Simulation summary

rock-salt RbH in Fm-3m by PBEsol → shear modulus (Hill average) 9.12 GPa, Young's modulus (Hill average) 21.99 GPa, elastic constant C11 28.17 GPa, elastic constant C12 4.58 GPa, elastic constant C44 7.67 GPa
WIrCo2 in Cmcm by PET-OMat-S (machine-learned potential) → shear modulus (Hill average) 147.1 GPa, Young's modulus (Hill average) 374.4 GPa, Poisson's ratio (Hill average) 0.273, longitudinal speed of sound in a polycrystal 5.397 km/s, transverse speed of sound in a polycrystal 3.018 km/s, elastic Debye temperature 428.8 K
La2PbI2 in R-3m by PET-OMat-S+D3(BJ) (machine-learned potential) → shear modulus (Hill average) 10.30 GPa, Young's modulus (Hill average) 26.53 GPa, elastic constant C11 38.23 GPa, elastic constant C12 11.03 GPa, elastic constant C13 15.07 GPa, elastic constant C33 29.28 GPa
Cu5Ge in R32 by MACE-MPA-0 (machine-learned potential) → shear modulus (Hill average) 38.69 GPa, Young's modulus (Hill average) 105.3 GPa, elastic constant C11 175.4 GPa, elastic constant C12 111.8 GPa, elastic constant C13 86.83 GPa, elastic constant C33 209.1 GPa
PdNi2AgIn2 in Cmmm by PET-OMat-S (machine-learned potential) → shear modulus (Hill average) 34.44 GPa, Young's modulus (Hill average) 92.25 GPa, Poisson's ratio (Hill average) 0.339, longitudinal speed of sound in a polycrystal 4.098 km/s, transverse speed of sound in a polycrystal 2.020 km/s, elastic Debye temperature 255.7 K
Mn2Co3Si in P63/mmc, on the lattice of Ti2Co3Si by MACE-MPA-0 (machine-learned potential) → shear modulus (Hill average) 68.34 GPa, Young's modulus (Hill average) 173.6 GPa, elastic constant C11 228.2 GPa, elastic constant C12 77.73 GPa, elastic constant C13 76.53 GPa, elastic constant C33 216.5 GPa
Ba3CaS4 in P4/mmm by r2SCAN → shear modulus (Hill average) 27.66 GPa, Young's modulus (Hill average) 69.31 GPa, elastic constant C11 81.29 GPa, elastic constant C12 40.43 GPa, elastic constant C13 18.40 GPa
Ti7Te in Fm-3m by MACE-MPA-0 (machine-learned potential) → shear modulus (Hill average) 31.02 GPa, Young's modulus (Hill average) 85.53 GPa, elastic constant C11 126.3 GPa, elastic constant C12 112.8 GPa, elastic constant C44 74.29 GPa, Poisson's ratio (Hill average) 0.379
NiRu4Al5 in P3m1 by PET-OMat-S (machine-learned potential) → shear modulus (Hill average) 28.82 GPa, Young's modulus (Hill average) 81.31 GPa, elastic constant C11 266.0 GPa, elastic constant C12 107.9 GPa, elastic constant C13 92.33 GPa, elastic constant C33 247.6 GPa
Ta4Pt3 in P6/mmm by MACE-MPA-0 (machine-learned potential) → shear modulus (Hill average) 96.64 GPa, Young's modulus (Hill average) 257.8 GPa, elastic constant C11 443.5 GPa, elastic constant C12 200.1 GPa, elastic constant C13 143.2 GPa, elastic constant C33 466.1 GPa
V4C2InSn in P-6m2 by PBEsol → shear modulus (Hill average) 101.7 GPa, Young's modulus (Hill average) 254.6 GPa, elastic constant C11 299.2 GPa, elastic constant C12 94.19 GPa, elastic constant C13 114.2 GPa, elastic constant C33 290.2 GPa
FeAlO4 in I41md by CHGNet 0.3.0 (machine-learned potential) → shear modulus (Hill average) 51.61 GPa, Young's modulus (Hill average) 136.5 GPa, Poisson's ratio (Hill average) 0.323, longitudinal speed of sound in a polycrystal 6.869 km/s, transverse speed of sound in a polycrystal 3.515 km/s, elastic Debye temperature 549.2 K
La3Cu4Ge4 in I-43m by SevenNet-l3i5 (machine-learned potential) → shear modulus (Hill average) 22.63 GPa, Young's modulus (Hill average) 61.57 GPa, elastic constant C11 117.8 GPa, elastic constant C12 51.49 GPa, elastic constant C44 17.45 GPa, Poisson's ratio (Hill average) 0.360
Ba2PbBi2 in Cmc21 by PET-OMat-S (machine-learned potential) → shear modulus (Hill average) 7.67 GPa, Young's modulus (Hill average) 20.33 GPa, Poisson's ratio (Hill average) 0.326, longitudinal speed of sound in a polycrystal 2.064 km/s, transverse speed of sound in a polycrystal 1.049 km/s, elastic Debye temperature 100.0 K
VIr2 in Cmcm by SevenNet-0 (machine-learned potential) → shear modulus (Hill average) 59.49 GPa, Young's modulus (Hill average) 167.0 GPa, Poisson's ratio (Hill average) 0.404, longitudinal speed of sound in a polycrystal 4.638 km/s, transverse speed of sound in a polycrystal 1.864 km/s, elastic Debye temperature 260.3 K
TaCo2Al5 in I4/mmm by EAM (force field) (remark: doubtful: it relaxed to a cell whose proportions differ from the given one's by over 8%) → shear modulus (Hill average) 29.60 GPa, Young's modulus (Hill average) 82.16 GPa, elastic constant C11 150.7 GPa, elastic constant C12 129.0 GPa, elastic constant C13 115.9 GPa, elastic constant C33 118.2 GPa
Mo3Fe2 in P4/mmm by SevenNet-l3i5 (machine-learned potential) → shear modulus (Hill average) 47.12 GPa, Young's modulus (Hill average) 131.3 GPa, elastic constant C11 235.8 GPa, elastic constant C12 182.0 GPa, elastic constant C13 190.6 GPa, elastic constant C33 244.2 GPa
La6InSe8 in Fm-3m by PET-OMat-S (machine-learned potential) → shear modulus (Hill average) 25.06 GPa, Young's modulus (Hill average) 65.24 GPa, elastic constant C11 130.3 GPa, elastic constant C12 17.12 GPa, elastic constant C44 13.48 GPa, Poisson's ratio (Hill average) 0.302
ScNi4Zn in F-43m by MACE-MPA-0 (machine-learned potential) → shear modulus (Hill average) 60.36 GPa, Young's modulus (Hill average) 158.4 GPa, elastic constant C11 203.9 GPa, elastic constant C12 108.7 GPa, elastic constant C44 70.76 GPa, Poisson's ratio (Hill average) 0.312
FeGa4Al in I4/mcm by MACE-MPA-0 (machine-learned potential) → shear modulus (Hill average) 41.52 GPa, Young's modulus (Hill average) 104.0 GPa, elastic constant C11 116.0 GPa, elastic constant C12 47.70 GPa, elastic constant C13 31.36 GPa, elastic constant C33 182.9 GPa
TaSi7C8 in P3m1 by PET-OMat-S (machine-learned potential) → shear modulus (Hill average) 122.9 GPa, Young's modulus (Hill average) 306.9 GPa, elastic constant C11 431.1 GPa, elastic constant C12 101.8 GPa, elastic constant C13 70.93 GPa, elastic constant C33 485.4 GPa
MoPt3 in Pm-3m by MACE-MPA-0 (machine-learned potential) → shear modulus (Hill average) 97.28 GPa, Young's modulus (Hill average) 260.9 GPa, elastic constant C11 374.1 GPa, elastic constant C12 223.0 GPa, elastic constant C44 115.2 GPa, Poisson's ratio (Hill average) 0.341
ordered Cd0.5Hg0.25Zn0.25Se in Ima2 by PET-OMat-S (machine-learned potential) → shear modulus (Hill average) 16.97 GPa, Young's modulus (Hill average) 45.28 GPa, highest zone-centre vibration of the computed cell 182.0 cm⁻¹, energy relative to the Amm2 order -1.605 meV/atom, Poisson's ratio (Hill average) 0.334, longitudinal speed of sound in a polycrystal 3.404 km/s
Hf2Mo3Fe in R-3m by SevenNet-l3i5 (machine-learned potential) → shear modulus (Hill average) 26.49 GPa, Young's modulus (Hill average) 75.73 GPa, elastic constant C11 238.7 GPa, elastic constant C12 176.5 GPa, elastic constant C13 150.5 GPa, elastic constant C33 200.1 GPa